- zinc and germanium co-doped AlN, hexagonal BN-like polymorph with planarity enforced, 25% and 25% of cation sites respectively, σ = 0, single SQS configuration, Al24Zn12Ge12N48: r2SCAN+rVV10 (remark: not checked against measurements) lattice constant a 3.307 Å, lattice constant c 4.402 Å
- sphalerite-structure ZnO:(Li,B) with 8.33 at.% Li and 8.33 at.% B relative to all cations, σ = 0, single SQS configuration, Zn40Li4B4O48: r²SCAN (remark: not checked against measurements) lattice constant a 4.465 Å
- beryllium and silicon co-doped GaN, hexagonal BN-like polymorph with planarity enforced, 4.17% and 4.17% of cation sites respectively, σ = 0, single SQS configuration, Ga44Be2Si2N48: GGA-PBEsol (remark: not checked against measurements) lattice constant a 3.274 Å, lattice constant c 4.729 Å
- polar orthorhombic HfO2 (space group Pca2_1) with 6.25% of the cations replaced by Sr and 6.25% by Mo, σ = 0, single SQS configuration, Hf28Sr2Mo2O64: HSE06 (remark: not checked against measurements) lattice constant a 5.304 Å, lattice constant b 5.069 Å, lattice constant c 5.098 Å
- polar Pca2₁ Hf0.5Zr0.5O2 containing Tb on 6.25% of cation sites together with compensating O-site vacancies on 1.56% of O sites, σ = 0, single SQS configuration, Hf15Zr15Tb2O63: LDA (remark: not checked against measurements) lattice constant a 5.211 Å, lattice constant b 5.014 Å, lattice constant c 5.044 Å
- rocksalt-structured ZnO with substitutional Sc (12.5% of cation sites) and charge-compensating cation vacancies (6.25% of cation sites), σ = 0, single SQS configuration, Zn39Sc6O48: r²SCAN lattice constant a 4.291 Å
- rock salt ZnS with Mg on 33.3% of the cation sites, stress-free, one quasi-random Zn32Mg16S48 cell: LDA (remark: not checked against measurements) lattice constant a 5.026 Å
- a (111) superlattice of perovskite BaTiO3 and BaZrO3, 3 and 1 cation planes in turn, stress-free, space group Cm, pseudocubic axes a ≤ b ≤ c: LDA (remark: not checked against measurements; functionals give different space groups) lattice constant a 3.990 Å, lattice constant b 3.990 Å, lattice constant c 3.996 Å, volume per formula unit 63.61 Å³, mean bond angle at the anions that join octahedra 177.1 degrees, largest deviation of a cell angle from 90° 0.1 degrees
- zinc blende ZnO with Na on 4.17% of the cation sites and Y on 4.17% of the cation sites, stress-free, one quasi-random Zn44Na2Y2O48 cell: r2SCAN+rVV10 (remark: not checked against measurements) lattice constant a 4.581 Å
- beryllium and tin co-doped AlN, hexagonal BN-like polymorph with planarity enforced, 16.7% and 16.7% of cation sites respectively, σ = 0, single SQS configuration, Al32Be8Sn8N48: r²SCAN (remark: not checked against measurements) lattice constant a 3.274 Å, lattice constant c 4.451 Å
- zinc blende AlN with In on 8.33% of the cation sites and Y on 8.33% of the cation sites, stress-free, one quasi-random Al40In4Y4N48 cell: GGA-PBEsol (remark: not checked against measurements) lattice constant a 4.494 Å
- rutile TiO2 with 2 Al for Ti and 1 O vacancy in 8 formula units, lowest arrangement found, (110) film clamped to the lattice of MoO2, space group P1, the ideal rutile cell's axes a ≤ b: LDA (remark: not checked against measurements; the film keeps a shear from its dopants' order) lattice constant a 4.681 Å, lattice constant b 4.690 Å, lattice constant c 2.758 Å
- zinc-blende-phase ZnO alloyed with Se on 4.17% of the anion sublattice, unstrained Zn48O46Se2 supercell: LDA (remark: not checked against measurements) lattice constant a 4.531 Å
- sphalerite-structure AlN:(Li,Hf) with 8.33 at.% Li and 16.7 at.% Hf relative to all cations, σ = 0, single SQS configuration, Al36Hf8Li4N48: r2SCAN+rVV10 (remark: not checked against measurements) lattice constant a 4.477 Å
- rs-GaN with 2.08 cation% Li and 4.17 cation% Si, σ = 0, single SQS configuration, Ga45Si2LiN48: r2SCAN+rVV10 (remark: not checked against measurements) lattice constant a 4.199 Å
- (110) superlattice composed of the perovskites BaTiO3 and BaSnO3, 3 and 1 cation planes in turn, stress-free, space group Pmm2, pseudocubic axes a ≤ b: LDA (remark: not checked against measurements) lattice constant a 3.962 Å, lattice constant b 3.962 Å, lattice constant c 4.030 Å, volume per formula unit 63.27 Å³, mean bond angle at the anions that join octahedra 175.8 degrees
- zinc-blende-phase Zn0.67Mg0.33O alloyed with Se on 4.17% of the anion sublattice, σ = 0, single SQS configuration, Zn32Mg16O46Se2: GGA-PBEsol (remark: not checked against measurements) lattice constant a 4.595 Å
- perovskite KTaO3, (111) film at -2% biaxial strain, space group R-3m, pseudocubic axes a ≤ b ≤ c: GGA-PBEsol (remark: not checked against measurements) lattice constant a 3.957 Å, lattice constant b 3.957 Å, lattice constant c 3.957 Å, volume per formula unit 61.90 Å³, mean bond angle at the anions that join octahedra 180.0 degrees, largest deviation of a cell angle from 90° 1.4 degrees
- 180° domain wall on (010) in polar orthorhombic (Pca21) Hf0.833Y0.083Nb0.083O2, tetragonal pattern carried through the wall, polar layers unshifted, one random solid-solution snapshot, N = 216 sites: r2SCAN+rVV10 lattice constant a (of a single domain) 5.245 Å, lattice constant b (of a single domain) 5.033 Å, lattice constant c (of a single domain) 5.058 Å
- wz-GaN:Ca,Nb with 25% Ca and 12.5% Nb as percentages of all cation sites, σ = 0, single SQS configuration, Ga30Ca12Nb6N48: r2SCAN+rVV10 (remark: not checked against measurements) lattice constant a 3.356 Å, lattice constant c 5.399 Å
- silicon dioxide (SiO2) (No. 92), α-cristobalite structure: GGA-PBEsol lattice constant a 5.024 Å, lattice constant c 7.001 Å
- Sr5Hf4O13 (Ruddlesden-Popper), Cmc21, zero stress, ideal RP cell axes, a ≤ b: LDA (remark: this method missed its lab check) lattice constant a 4.043 Å, lattice constant b 4.043 Å, lattice constant c 36.686 Å, volume per formula unit 299.78 Å³
- Al0.75Sc0.25N in the zinc blende structure with hafnium occupying 2.08% of the cation sites and carbon 2.08% of the anion sites, σ = 0, single SQS configuration, Al35Sc12HfCN47: r2SCAN+rVV10 (remark: not checked against measurements) lattice constant a 4.506 Å
- vacancy-compensated Al-doped Zn0.67Mg0.33O in the layered hexagonal phase, kept flat, with 4.17% Al and 2.08% vacancies per cation site, σ = 0, single SQS configuration, Zn29Mg16Al2O48: r2SCAN+rVV10 (remark: not checked against measurements) lattice constant a 3.430 Å, lattice constant c 4.313 Å
- (110) superlattice composed of the perovskites SrTiO3 and SrSnO3, (m, n) = (1, 1) cation planes, stress σ = 0, SG P21, apc ≤ bpc: r2SCAN+rVV10 (remark: not checked against measurements) lattice constant a 3.962 Å, lattice constant b 3.966 Å, lattice constant c 3.997 Å, volume per formula unit 62.82 Å³, mean bond angle at the anions that join octahedra 164.1 degrees, largest deviation of a cell angle from 90° 0.2 degrees
- polar orthorhombic HfO2 (space group Pca2_1) with 12.5% of the cations replaced by Sc and 6.25% by Mo, σ = 0, single SQS configuration, Hf26Sc4Mo2O64: r2SCAN+rVV10 (remark: not checked against measurements) lattice constant a 5.237 Å, lattice constant b 5.005 Å, lattice constant c 5.035 Å
- ZrN (Fm-3m), under a constant hydrostatic pressure of 8 GPa: RPBE lattice constant a 4.571 Å [experiment: ZrN (cubic, Fm-3m) at ambient pressure: a = 4.56 Å (298 K)]
- cubic (B1) AlN with 8.33% cation-site Si and 8.33% anion-site C substitution, σ = 0, single SQS configuration, Al44Si4C4N44: GGA-PBEsol (remark: not checked against measurements) lattice constant a 4.049 Å
- zinc blende Al0.75Sc0.25N with C on 4.17% of the anion sites and O on 4.17% of the anion sites, σ = 0, single SQS configuration, Al36Sc12C2N44O2: r2SCAN+rVV10 (remark: not checked against measurements) lattice constant a 4.497 Å
- vacancy-compensated La-doped ZnO in the layered hexagonal phase, kept flat, with 8.33% La and 4.17% vacancies per cation site, σ = 0, single SQS configuration, Zn42La4O48: LDA (remark: not checked against measurements) lattice constant a 3.402 Å, lattice constant c 4.538 Å
- zinc blende AlN with Be on 12.5% of the cation sites and Zr on 12.5% of the cation sites, stress-free, one quasi-random Al36Be6Zr6N48 cell: r2SCAN+rVV10 (remark: not checked against measurements) lattice constant a 4.403 Å
- Hf0.5Zr0.5O2 (polar orthorhombic, No. 29) doped with La on 6.25% of cation sites and Cl on 3.12% of anion sites, σ = 0, single SQS configuration, Hf15Zr15La2O62Cl2: r²SCAN (remark: not checked against measurements) lattice constant a 5.333 Å, lattice constant b 5.116 Å, lattice constant c 5.141 Å